According to PBEsol, LuNi2Al5 (Immm) has a N(E) within ~0.4 eV of EF of 0.332 states/eV per atom.